Computed values

| Formula | Space group | Case | Theory | Result |
|---|---|---|---|---|
| Rh8Ge | I4/mmm | - | r2SCAN | average DOS within approximately ±0.2 eV of the Fermi level 1.431 states/eV per atom |
| SrMnNiAs2 | I-4m2 | - | r2SCAN | transverse acoustic velocity v$_T$ in polycrystalline form 2.161 km/s; Θ$_D$ (elastic) 265.7 K |
| orthorhombic O$_4$PtSe | #63 | - | HSE06 | maximum first-shell bond length around oxygen 2.057 Å |
| orthorhombic Rh$_5$Sn$_3$ | #65 | - | PBEsol | formation energy from the elements -0.42 eV per atom |
| trigonal CrN$_3$VZr | #156 | biaxially strained by +1.5% in the (0001) plane | r2SCAN | calculated energy gap 0.00 eV |
| trigonal As$_2$Bi$_2$Hf$_3$Zr | #156 | - | MS0 | calculated energy gap 0.00 eV |
| tetragonal Cu$_2$MnPt | #123 | at 5 GPa | PBEsol | orbital moment m$_{orb}$ of the most strongly magnetic element 0.011 μB |
| Mn2Zr2CSi2 | #139 | - | r2SCAN | magnetic moment per atom 0.88 μ_B/atom |